First-principles data

- 3C-SiC [F-43m], Y on Si's site, neutral, 1 unpaired electron, 1e20 defects/cm³: HSE06 (partly with r2SCAN force constants) + T-matrix and Boltzmann transport (remark: the same calculation in r2SCAN missed its lab check; leaves out scattering by the defect's spin or reorientation; may not be converged in the phonon mesh; from a small supercell, whose images affect the defect strongly) LTC at 300 K with a 20 nm boundary MFP 30.4 W/m·K, LTC at 300 K with a 100 nm boundary MFP 64.8 W/m·K, LTC at 300 K with a 1000 nm boundary MFP 98.4 W/m·K